First-principles data

Q: What does DD-r²SCAN give for Ti on Hf's site in HfO2 [Pca21] (net spin 0 μB at charge 0 and 1 μB at charge -1) (remark: such barriers missed their lab check, and real ones can be far lower)?
A: The classical electron-capture energy barrier from the crossing of the configuration-coordinate curves, initial charge 0 is 0.68 eV, the Marcus barrier for conduction-band electron capture by the 0 charge state is 0.67 eV and the Marcus barrier for valence-band hole capture by the -1 charge state is 1.83 eV.

Q: What does r2SCAN meta-GGA give for a missing O atom (V_{O}) in α-quartz O2Si (total magnetic moment 0 μB for q = +2 and 1 μB for q = +1) (remark: one charge is never the lowest (negative U); the carrier changes its orbital on the way; one vibration describes it poorly; such barriers missed their lab check, and real ones can be far lower)?
A: The classical hole capture barrier at charge +1 from the configuration coordinate diagram is 0.00 eV and the Marcus barrier for valence-band hole capture by the +1 charge state is 0.00 eV.